Calculated properties

gas-phase ligand exchange between TaF5 and SiH2Cl2 to form TaHF4 and SiHCl2F was studied in ωB97M-V//ωB97X-D3(BJ), where its Eckart tunneling factor at the highest transition state (100 °C) equals 1, its Eckart tunneling factor at the highest transition state (200 °C) equals 1, its Eckart tunneling factor at the highest transition state (300 °C) equals 1 and its Eckart tunneling factor at the highest transition state (400 °C) equals 1.

a single Ir adatom on Si(100)-(2×1), with one Cl on each dimer atom was studied in r2SCAN+rVV10 (remark: this method missed its lab check on barriers; the adatom is metastable, as it's lower once it enters or rearranges the surface; it may sink or react before it hops; it lies within the top layers, so is no ordinary adatom), where its hopping diffusion barrier in the second easiest direction equals 1.733 eV.

Within r2SCAN+rVV10 on rescaled rev-vdW-DF2 geometries, Co in place of one Ir atom in the top plane of the stepped Ir(211) surface (remark: the same calculation in rev-vdW-DF2 missed its lab check on pure metals) is found to have a substitution energy (Co taken from ferromagnetic solid Co, Ir returned to solid Ir) of -0.25 eV and a segregation energy (from the like site 4.6 Å deep, negative if this site is favored) of -0.39 eV.

F-43m SiGe containing 7.3×10²⁰ cm⁻³ of Tl_Si defects (3.12% of Si sites) (ordered alloy, neutral dopants in a periodic supercell, undoped r2SCAN lattice parameters, without SOC) was studied in TASK on r2SCAN geometries (remark: not checked against measurements), where its Fermi level below the valence band edge equals 0.291 eV and its Fermi level below the conduction band edge equals 1.226 eV.